Calculated properties

## WMoIn2As2 [C2/m], (100) surface, 4.7 Å film
DFT-PBE results
DOS near E_F (about ±0.2 eV): 1.083 states/eV per atom

## orthorhombic FeCoPt [Imm2]
DFT-PBEsol results
DOS near E_F (about ±0.2 eV): 1.122 states/eV per atom
average v_F: 2.729 10⁵ m/s
spin polarization around the Fermi energy: -62.39 %
maximum local spin moment: 2.700 μB

## hexagonal TiRh [P-6m2], (11-20) surface plane, 10.0-Å-thick slab
DFT-PBE results
DOS near E_F (about ±0.2 eV): 1.279 states/eV per atom

## monoclinic NbWMoS6 [Cm], 2D sheet, 2-layer
DFT-PBEsol results
DOS near E_F (about ±0.2 eV): 0.376 states/eV per atom